Simulation summary

PBEsol on HSE06 geometries run on monoclinic HfO2 (P21/c), Ta on Hf's site, charge 0, spin 1/2, about C1 symmetry, nucleus: Ta with 7 O at 2.01 to 2.22 Å, part of the defect and with the most spin finished: spin density integrated over the atom's Voronoi cell = 0.556 electrons
ωB97X-D3(BJ) run on reactant complex of the gas-phase reaction Si(CH3)3(N(CH3)2) + Si(NH2)(OSiH3)3 → Si(CH3)3(NH2) + Si(OSiH3)3(N(CH3)2), singlet; second reactant: a molecular model of an amino group on oxide; surface modeled: silicon oxynitride finished: molar entropy at 298 K and 1 bar referenced to the isolated reactants = -185.7 J/(mol K), Hirshfeld group charge Q of the atoms originating from the first reactant = 0.09 e
ωB97M-V//ωB97X-D3(BJ) run on gas-phase dissociation LaH(OMe)2⁻ → La(OMe)2 + H⁻ (remark: not checked against measurements) finished: dissociation energy at 0 K = 2.54 eV
optB88-vdW//rev-vdW-DF2 run on Ti(CH3CH(CH3)OH)N adsorbed on N/Ti-terminated TiN(100) (remark: the same calculation in rev-vdW-DF2 missed its lab check) finished: E_form (ref. Ti(s), CH4(g), H2O(g), NH3(g), H2(g)) = 1.60 eV
LAK on r2SCAN geometries run on amorphous indium gallium oxide with an atomic In:Ga ratio of 1:1, O atom (bonded to 3 In; to 3 In and 1 Ga without the defect; 3.36 Å from the defect) at an O vacancy (charge 0; the missing O was bonded to 1 In and 2 Ga; nearest metals Ga at 1.7 Å, Ga at 1.7 Å, In at 2.5 Å, In at 2.9 Å and Ga at 3.2 Å) (remark: such values missed their lab check; a learned potential made the glass) finished: ¹⁷O quadrupole coupling constant (C_Q) = 4.92 MHz
HSE06 run on 4H-silicon carbide, P-H pair (P_Si–H_i), 4H polytype, charge +1, spin 1/2, on the hexagonal site of Si, about C3v symmetry, nucleus: C with 4 Si at 1.86 to 1.89 Å, 4.36 Å from the atom with the most spin, mean of 3 alike (remark: this charge is never the stable one) finished: ¹³C Fermi contact term a = 16.3 MHz, axial component b of the carbon-13 hyperfine tensor (A∥ = a + 2b) = 2.15 MHz, spin density integrated over the atom's Voronoi cell = 0.021 electrons, Ns↑ − Ns↓ in the atom's PAW sphere = 0.003 electrons, integrated p spin density inside the atomic PAW sphere = 0.011 electrons
HSE06-D3(BJ)//r2SCAN+rVV10 run on amorphous-phase InGaZnO4 with a clean, unfunctionalized surface, etch step CF4(g) → CF3 (on 1 O) + F (on 1 Ga and 1 Zn) (CF4 breaking its C-F bond), simulation box with 1.16 nm² in-plane area (remark: one patch of a glass that a learned potential made) finished: computed energy gap Eg of the thin slab with its surface states prior to the reaction = 2.99 eV, HOMO level of the slab before the etch step (E_vac = 0) = -8.03 eV, lowest unoccupied level of the slab relative to the vacuum level before reaction = -5.04 eV, computed electronic band gap of the thin slab in the transition structure, with surface states included = 3.00 eV, computed electronic gap of the thin slab model with surface-bound products, counting surface states = 3.05 eV
PBEsol run on Hf0.5Zr0.5O2 with the monoclinic P21/c structure, Mg acceptors on 6.25% of the cation sublattice, O-site vacancies (3.12%) providing charge compensation, film constrained in plane to the (001) net of the polar phase, biaxially strained by -2%, own lowest-energy orientation, alloy modeled by one Hf15Zr15Mg2O62 SQS (remark: not checked against measurements) finished: mean static k value at fixed strain = 17.7, static ε^S33 in the film frame, long axis along the normal and twofold axis in the plane = 15.8, ⟨ε∞⟩ = 4.99, lowest principal static dielectric constant at constant strain = 15.6, middle principal static relative permittivity at fixed strain = 18.6, maximum principal static dielectric constant, strain-clamped = 18.9
r2SCAN-D4/SMD//B3LYP-D4 with no outer waters run on conversion of [VO(OH)3] to [VOF(OH)2] in water with uptake of HF and release of H2O (remark: not checked against measurements, and ωB97M-V/SMD's mean absolute error on binding constants is 8.1 log units) finished: base-10 logarithm of the equilibrium constant at 25 °C = 5.1
ωB97M-V//r2SCAN+rVV10 run on SiMe3(NMe2) adsorbed on GaN(0001), with NH2 on three in four of the top Ga atoms and NH3 on the rest, coverage 0.95 × 10¹⁴ cm⁻², molecular state (remark: not checked against measurements; the slab has an unscreened polarization field) finished: adsorption energy (negative if bound) = -0.67 eV
HSE06 ΔSCF on r2SCAN geometries run on zinc-blende GaP (F-43m), interstitial H, charge +1, atom: Ga with 1 H at 1.89 Å and 3 P at 2.30 Å, 1.9 Å from the defect (remark: such values missed their lab check, which had only other elements) finished: Ga 2p core-level binding energy shift from the defect-free crystal = 1.00 eV
PBEsol run on unpassivated Si(100) reconstructed into asymmetric dimers with p(2×2) periodicity, band of the N-C stretch of CH2 bonded to C and N (mixed with the rock of CH3 bonded to C; the lower in wavenumber of 2 such; 2 modes per cell) at the reacting site after the step Hf(NEtMe)4 → Hf(NEtMe)3* + NEtMe*, computational cell 1.2 nm² in area (remark: not checked against measurements; the product may have lower forms; rough, from few k-points) finished: infrared band strength per cell, summed over the two in-plane axes = 99 km/mol
RPBE run on Ni at the Σ5 (210)[001] symmetric tilt grain boundary in fcc Ag, one solute atom per 0.75 nm² (remark: the same calculation in r2SCAN missed its lab check) finished: impurity segregation energy from substitutional solution in bulk silver, energetically most favourable site (negative if bound) = -0.26 eV
r²SCAN run on amorphous 2:1:3 indium-gallium-zinc oxide, O atom (bonded to 1 In and 3 Zn; 3.35 Å from the defect) at interstitial H (charge +1; as a hydroxyl; nearest metals Zn at 2.3 Å, Zn at 2.3 Å, Zn at 2.7 Å, Zn at 2.7 Å and Ga at 2.8 Å) (remark: such values missed their lab check; a learned potential made the glass) finished: ¹⁷O quadrupole coupling constant (C_Q) = -2.85 MHz, EFG tensor asymmetry = 0.19
DD-PBE0 on HSE06 geometries run on wurtzite aluminum nitride (No. 186), Si-for-Al substitution, charge 0, spin 1/2, about Cs symmetry, nucleus: Al with 4 N at 1.88 to 1.91 Å, 5.22 Å from the atom with the most spin, mean of 2 alike (remark: this charge is never the stable one) finished: aluminum-27 nuclear quadrupole coupling eQV_zz/h = 2.37 MHz, spin density integrated over the atom's Voronoi cell = 0.009 electrons
ωB97M-V//ωB97X-D3(BJ) run on gaseous Ti(SH)3, name: tris(sulfanyl)titanium (remark: not checked against measurements) finished: EA_v = 1.47 eV, adiabatic electron affinity (EA_a) = 1.96 eV, anion vertical electron detachment energy (VEDE) = 2.29 eV